Rh thermal ALD on Rh(100) (precursor: Rh(C5H5)(C2H4)2, reactant: O₃), doses: 10 Pa for 2 s then 100 Pa for 10 s, with 5 s purges by a mean-field microkinetic model on optB88-vdW//rev-vdW-DF2 (worse than guessing on published processes) (remark: this model missed its lab check; the precursor already loosens a ligand as it lands; the model has no sink for the precursor's carbon, so any that stays limits growth; saturation is unsure, as dense layers rebuild the surface; no growth of Rh, with solid RhO2 favoured; that may be false, as this functional puts deposition too far uphill) => net Rh growth per cycle (100 °C) 0.00 atoms/nm²
low-density amorphous InGaZnO₄ (4.75 g/cm³), O atom (bonded to 2 In and 2 Zn; 3.89 Å from the defect) at an O vacancy (charge +2; the missing O was bonded to 2 Ga and 2 Zn; nearest metals Ga at 1.7 Å, Zn at 2.1 Å, Ga at 2.5 Å, Zn at 2.7 Å and Ga at 3.1 Å) by r²SCAN (remark: not checked against measurements; a learned potential made the glass; includes a lasting rearrangement of the glass; without the cell's charged background, about 0.2 eV higher per unit of positive charge; with the core hole its sign may differ) => initial-state O 1s binding-energy shift (relative to its element's mean in the defect-free film) 0.19 eV, initial-state O 1s binding-energy shift (relative to the same atom without the defect) -0.06 eV
low-cristobalite SiO₂(101) (single-silanol coverage: 4.9 nm⁻²), band of the Hf-O stretch of O bonded to C and Hf (mixed with the bend of OH bonded to Hf and Si; one mode per cell) at the reacting site after the step O-HfCl3* + MeOH → O-HfCl2(OMe)* + HCl (earlier: HfCl4 binds at O-H and loses Cl as HCl), slab model with a cell area of 1.6 nm² by rev-vdW-DF2 (remark: such values missed their lab check in r2SCAN+rVV10; the product may have lower forms; less sure, as it couples to atoms that were held) => harmonic wavenumber 485 cm-1
polar orthorhombic (Pca21) ZrO2 with Ba on 3.12% of the cation sites and Ta on 6.25% of the cation sites, stress-free, one quasi-random Zr29Ta2BaO64 cell, uniform polarization reversal with the polar and spacer layers swapping roles by DFT-LDA (remark: the same calculation in r2SCAN+rVV10 missed its lab check; real films switch at far lower fields) => intrinsic coercive field from the path's steepest slope (forward) 9.9 MV/cm, intrinsic coercive field from the path's steepest slope (backward) 10.1 MV/cm
substitutional Fe on the Pd site in a freestanding pentagonal PdSe₂ monolayer by HSE (remark: such sites, shapes and spins missed their lab check) => net spin moment (charge -1) 3 μB, distance from the Fe atom to its nearest neighbour, Se (charge -1) 2.48 Å, Bader charge of the Fe atom (charge -1) 0.84 e
cubic Y₂O₃ (No. 206), interstitial Au atom, at the global minimum of its migration energy profile by r²SCAN (remark: a rival form or path lies close; not checked against measurements) => relaxation volume (charge -1, Fermi level at the valence band top) 23.7 Å³, relaxation volume (charge -1, Fermi level at the conduction band bottom) 19.4 Å³
Si (Fd-3m), Pd on Si's site at the 90° Shockley partial, Burgers vector 1/6⟨112⟩, line along ⟨110⟩, glide plane (111), core structure: glide set, with the double-period reconstruction, one defect per 15.4 Å of line by r²SCAN (remark: this method missed its lab check) => binding energy to the dislocation (positive if they attract, charge 0) 1.19 eV, binding energy to the dislocation (positive if they attract, charge -1) 1.26 eV
H_i near the interfaces of Hf₀.₅Zr₀.₅O₂ with a SiO₂ interlayer on Si(001), 2.3 Å into amorphous Hf₀.₅Zr₀.₅O₂ from interface 2, the first SiO₂/Hf₀.₅Zr₀.₅O₂ interface, bonded to 1 O at charge +1 and to 2 Hf at charge -1 by r²SCAN (remark: one site in one model; includes a wider rearrangement of the stack; the H stays a proton, with its electrons on the stack's own atoms; not converged with the cell's size; the same calculation in HSE06 missed its lab check) => effective correlation energy U (charge 0) -1.68 eV
O₂ molecule at an interstitial site in amorphous InGaZnO with an In:Ga:Zn ratio of 1:1:2, at a site beside a void where it rests at charge 0 as a triplet O2 molecule, with O bonded to Zn at 2.38 Å, Zn at 2.41 Å, and O bonded to no metal by HISS (remark: a learned potential made the glass; not checked against measurements, and a related check on crystals missed; one site in one model) => effective correlation energy U 0.00 eV
initially bare cubic TaN(100), after adsorbing 20.8 O per nm², removal of one surface atom as TaO2(g), 0.77 nm² cell by rev-vdW-DF2//r2SCAN+rVV10 (remark: not checked against measurements; a rebuilt layer, which a real surface needn't reach; an upper bound; r2SCAN+rVV10's magnetism here may be an artefact; the slab may be too thin; the starting surface has a lower form) => removal energy (at the easiest site found, with any ligands taken from the surface) 8.84 eV
Al-site-doped AlSb (F-43m) with 2.7×10²⁰ Cd atoms per cm³ (1.56% of that sublattice), regular array of uncharged dopant atoms, r2SCAN+rVV10-optimized cell of the undoped host, spin-orbit effects omitted by r²SCAN (remark: the same calculation in HSE06 missed its lab check) => theoretical change in the band gap on doping (between the host-like band edges) -0.053 eV
F in-diffusion saddle point for the mixed Ni–Si termination of NiSi(111), axis setting b < a < c, 1.3 F atoms nm⁻², between the preferred surface site and the preferred site 0 to 2.15 Å below the surface by rev-vdW-DF2 (remark: a whole plane shifted sideways, so it may depend on the slab's size; the saddle leads to a state with a displaced host atom) => height of F above the clean surface's top atoms -0.61 Å, distance from F to the nearest Si 1.99 Å, Bader charge of F -0.91 e